Calculated properties

DFT (r2SCAN) run on crystalline Ta3ScN4 gate on a-Al2O3 (remark: a learned potential made the glass; this method failed its lab check) finished: effective work function = 4.477 eV
r2SCAN+rVV10 run on NbIr3(100) (Pm-3m) covered by Ru4Si3(001) (Pnma) finished: work of interfacial separation = 4.99 J/m2, smallest cross-interface atomic separation = 2.26 Å, contact potential difference (CPD) = -0.54 eV